1. diamond cubic elemental silicon [Fd3̄m, cubic], Cdᵢ, charge +1, spin 1/2, about Td symmetry, nucleus: Si with 4 Si at 2.35 Å, 9.73 Å from the atom with the most spin, mean of 12 alike: PBEsol on HSE06 geometries (remark: this charge is never the stable one; probably depends on the cell's size; the isotropic part lacks core polarization) A_iso(²⁹Si) -3.56 MHz, silicon-29 dipolar hyperfine coupling constant (A∥ − A_iso)/2 -0.28 MHz
2. 4H-SiC [P63mc], W on Si's site, 4H polytype, charge +1, spin 1/2, on the quasi-cubic site of Si, about Cs symmetry, nucleus: Si with 4 C at 1.87 to 1.90 Å, 3.09 Å from the atom with the most spin: HSE06 hybrid DFT (remark: the isotropic part lacks core polarization) A_iso(²⁹Si) -68.9 MHz, silicon-29 dipolar hyperfine coupling constant (A∥ − A_iso)/2 -3.93 MHz
3. β-Si3N4 [P63/m], C on Si's site next to interstitial O, charge -1, spin 1/2, about C1 symmetry, nucleus: Si with 4 N at 1.71 to 1.75 Å, 1.71 Å from the atom with the most spin: HSE06 hybrid DFT (remark: this charge is never the stable one; the isotropic part lacks core polarization) A_iso(²⁹Si) 33.0 MHz, silicon-29 dipolar hyperfine coupling constant (A∥ − A_iso)/2 -0.79 MHz